Calculated properties

SiO2(101) (α-cristobalite, single SiOH: 4.9 nm⁻²), O atom (in Cl3H2HfO3Si; bonded to H and Si; accepting an H bond from O, donating an H bond to O; one of 2 alike) of the adsorbed product of the step Si-O-H* + HfCl4 → Si-O-HfCl3* + HCl (earlier: SiCl4 binds at O-H and loses Cl as HCl, then H2O replaces the grafted group's Cl with OH, releasing HCl (three times)), coverage 0.61 per nm² | HSE06 ΔSCF on r2SCAN+rVV10 geometries (remark: not checked against measurements; the product may have lower forms) | EB(O 1s) − EB(O 1s of O bonded to 2 H in gas-phase H2O): -1.96 eV
am-InGaZnO4, O atom (bonded to 2 In, 1 Ga and 1 Zn at 1.90 to 2.30 Å), defect-free, quenched sample 3 | LAK on r2SCAN geometries (remark: such values missed their lab check; a learned potential made the glass) | NQCC C_Q for ¹⁷O: 1.85 MHz